First-principles data

| compound | symmetry | method | net magnetization [μB/atom] |
|---|---|---|---|
| MnCdTe₂ | P3̄m1, No. 164 | PBEsol | 1.19 |